DFT results

* amorphous InGaZnO4 of low density (4.75 g/cm³), O atom (bonded to 1 In, 1 Ga and 1 Zn; 3.49 Å from the defect) at interstitial H (charge +1; as a hydroxyl; nearest metals Ga at 2.6 Å, In at 2.8 Å, Ga at 2.9 Å, Zn at 3.0 Å and Zn at 3.4 Å): LAK on r²SCAN geometries (remark: such values missed their lab check; a learned potential made the glass) ¹⁷O quadrupole coupling C_Q (eQV_zz/h) 4.36 MHz